Computed values

crystal; symmetry; case; method; result
Fe2PtPdNi4; Amm2; -0.5% uniaxial strain along [001]; EAM (force field); mean atomic volume 11.9 Å3/atom
Rb4Si2GeCS2; Cm; -; HSE06@PBE; calculated bandgap energy 1.63 eV